Calculated properties

We ran r2SCAN+U on VAlTlF$_6$ in Imma and found that its average QTAIM atomic volume of Tl is 32.3 Å^3, its average QTAIM atomic volume of Al is 3.0 Å^3, its average QTAIM atomic volume of V is 10.3 Å^3 and its average QTAIM atomic volume of F is 13.8 Å^3.